{"compound": "HfO8TiV2", "space_group": "P2", "system": "+1.6% biaxial strain in the (001) plane, other dimensions held", "method": "DFT-PBE", "remark": "doubtful", "strain energy [meV/atom]": 6.885}
{"compound": "BaO6SrTi2", "space_group": "Fm-3m", "system": "+2.4% biaxial strain in the (110) plane", "method": "rigid-ion Morse (force field)", "strain energy [meV/atom]": 14.85, "mean in-plane normal stress in the tension-positive convention [GPa]": 7.662}
{"compound": "NiO", "space_group": "R-3m", "system": "-1.5% biaxial strain in the (0001) plane", "method": "rigid-ion Morse (force field)", "strain energy [meV/atom]": 5.207, "mean in-plane normal stress in the tension-positive convention [GPa]": -6.199}
{"compound": "Al2CS", "space_group": "R3m", "system": "+1% uniaxial strain along [1-100]", "method": "DFT-PBE", "strain energy [meV/atom]": 0.812, "σ (uniaxial, tension positive) [GPa]": 1.857}
{"compound": "CoFePt", "space_group": "C2/m", "system": "+3% biaxial strain in the (100) plane", "method": "MACE-MPA-0 (machine-learned potential)", "strain energy [meV/atom]": 23.48, "mean in-plane normal stress in the tension-positive convention [GPa]": 9.138}
{"compound": "Al6Re", "space_group": "Cmcm", "system": "+0.8% uniaxial strain along [100]", "method": "PET-OMAD-S (machine-learned potential)", "strain energy [meV/atom]": 0.573, "σ (uniaxial, tension positive) [GPa]": 1.422}
{"compound": "Al2N7Sc5", "space_group": "C2/m", "system": "-0.5% biaxial strain in the (001) plane", "method": "PET-OMat-S (machine-learned potential)", "strain energy [meV/atom]": 0.766, "mean in-plane normal stress in the tension-positive convention [GPa]": -2.287}
{"compound": "In2CO", "space_group": "R-3m", "system": "-1.6% uniaxial strain along [0001]", "method": "SevenNet-l3i5 (machine-learned potential)", "strain energy [meV/atom]": 1.625, "σ (uniaxial, tension positive) [GPa]": -2.298}
{"compound": "Al3B5N8", "space_group": "C2", "system": "+1.5% biaxial strain in the (100) plane", "method": "rev-vdW-DF2", "strain energy [meV/atom]": 7.096, "mean in-plane normal stress in the tension-positive convention [GPa]": 8.901}
{"compound": "BiGeSbTe4", "system": "two-dimensional structure, +1% uniaxial strain in its plane, at right angles to a shortest lattice vector", "method": "PET-OMat-S (machine-learned potential)", "strain energy [meV/atom]": 0.421, "uniaxial membrane stress (negative in compression) [N/m]": 0.555}
{"compound": "wurtzite InN", "system": "+1% biaxial strain in the (11-20) plane, other dimensions held", "method": "DFT-PBEsol", "strain energy [meV/atom]": 2.664, "mean in-plane normal stress in the tension-positive convention [GPa]": 2.929}
{"compound": "cubic perovskite CdCsF3", "space_group": "Pm-3m", "system": "+2% biaxial strain in the (111) plane", "method": "DFT-r2SCAN", "strain energy [meV/atom]": 3.661, "mean in-plane normal stress in the tension-positive convention [GPa]": 1.813}
{"compound": "α-BeI2", "space_group": "Ibam", "system": "+1.6% uniaxial strain along [001]", "method": "MACE-MPA-0+D3(BJ) (machine-learned potential)", "strain energy [meV/atom]": 0.825, "σ (uniaxial, tension positive) [GPa]": 0.501}
{"compound": "Bi2K", "space_group": "Fd-3m", "system": "+3.6% biaxial strain in the (001) plane", "method": "PET-MAD-S 1.6 (machine-learned potential)", "strain energy [meV/atom]": 11.87, "mean in-plane normal stress in the tension-positive convention [GPa]": 1.418}
{"compound": "wurtzite GaN", "system": "+2.4% uniaxial strain along [1-100], other dimensions held", "method": "GFN1-xTB (tight binding)", "strain energy [meV/atom]": 3.951, "σ (uniaxial, tension positive) [GPa]": 4.004}
{"compound": "AlAsGaSb", "space_group": "P3m1", "system": "+1.2% uniaxial strain along [1-100]", "method": "DFT (LDA)", "strain energy [meV/atom]": 0.938, "σ (uniaxial, tension positive) [GPa]": 1.047}
{"compound": "laitakarite (Bi4Se3)", "system": "+3% biaxial strain in the (11-20) plane, other dimensions held", "method": "PET-OMat-S+D3(BJ) (machine-learned potential)", "strain energy [meV/atom]": 14.65, "mean in-plane normal stress in the tension-positive convention [GPa]": 2.388}
{"compound": "In3GaSe4", "space_group": "P3m1", "system": "-1.2% uniaxial strain along [1-100]", "method": "PET-OMat-S+D3(BJ) (machine-learned potential)", "strain energy [meV/atom]": 0.743, "σ (uniaxial, tension positive) [GPa]": -0.725}
{"compound": "BiSn", "space_group": "I-4m2", "system": "+2.4% biaxial strain in the (100) plane", "method": "PET-OMat-S (machine-learned potential)", "strain energy [meV/atom]": 3.866, "mean in-plane normal stress in the tension-positive convention [GPa]": 0.997}
{"compound": "PdAu7", "space_group": "Cmmm", "system": "-2% uniaxial strain along [100]", "method": "PET-OMAD-S (machine-learned potential)", "strain energy [meV/atom]": 1.853, "σ (uniaxial, tension positive) [GPa]": -1.949}
{"compound": "Ag2NbO6Ta", "space_group": "R3", "system": "-3% biaxial strain in the (0001) plane", "method": "DFT-PBEsol", "strain energy [meV/atom]": 17.88, "mean in-plane normal stress in the tension-positive convention [GPa]": -8.177}
{"compound": "CoFeMnNi", "space_group": "Pmm2", "system": "+1.6% biaxial strain in the (001) plane, other dimensions held", "method": "DFT-PBEsol", "remark": "doubtful", "strain energy [meV/atom]": 9.990}
{"compound": "Ge3Si", "space_group": "P-6m2", "system": "-3% uniaxial strain along [0001]", "method": "DFT-PBEsol", "strain energy [meV/atom]": 10.18, "σ (uniaxial, tension positive) [GPa]": -4.784}
{"compound": "TiMo3N4", "space_group": "P-6m2", "system": "+3% biaxial strain in the (11-20) plane, other dimensions held", "method": "PET-MAD-S 1.6 (machine-learned potential)", "strain energy [meV/atom]": 34.44, "mean in-plane normal stress in the tension-positive convention [GPa]": 17.69}
{"compound": "Ge2O6SnZr", "space_group": "R3m", "system": "+1% biaxial strain in the (10-10) plane", "method": "MACE-MPA-0 (machine-learned potential)", "strain energy [meV/atom]": 1.249, "mean in-plane normal stress in the tension-positive convention [GPa]": 1.346}
{"compound": "HfO8Ti3", "space_group": "Cmmm", "system": "+1% biaxial strain in the (001) plane, other dimensions held", "method": "GFN1-xTB (tight binding)", "strain energy [meV/atom]": 1.719, "mean in-plane normal stress in the tension-positive convention [GPa]": 2.815}
{"compound": "InGaO3", "space_group": "Cm", "system": "+3% biaxial strain in the (100) plane, other dimensions held", "method": "DFT-PBE", "strain energy [meV/atom]": 21.01, "mean in-plane normal stress in the tension-positive convention [GPa]": 8.635}
{"compound": "AlN2Sc", "space_group": "R-3m", "system": "+3% uniaxial strain along [11-20], other dimensions held", "method": "PET-OMat-S (machine-learned potential)", "strain energy [meV/atom]": 11.45, "σ (uniaxial, tension positive) [GPa]": 11.89}
{"compound": "Si3Sn2", "space_group": "Cm", "system": "+2% biaxial strain in the (001) plane", "method": "PET-OMat-S (machine-learned potential)", "strain energy [meV/atom]": 6.958, "mean in-plane normal stress in the tension-positive convention [GPa]": 2.083}
{"compound": "anatase (O2Ti)", "system": "+1.5% biaxial strain in the (001) plane", "method": "Buckingham (force field)", "strain energy [meV/atom]": 6.572, "mean in-plane normal stress in the tension-positive convention [GPa]": 6.067}
{"compound": "CrIn2O6", "space_group": "P-31m", "system": "-3% uniaxial strain along [0001]", "method": "MACE-MPA-0+D3(BJ) (machine-learned potential)", "strain energy [meV/atom]": 4.283, "σ (uniaxial, tension positive) [GPa]": -3.629}
{"compound": "Ga2SeTe", "system": "two-dimensional structure, +3% biaxial strain in its plane", "method": "DFT-r2SCAN", "strain energy [meV/atom]": 14.73, "mean normal membrane stress (tension positive) [N/m]": 2.338}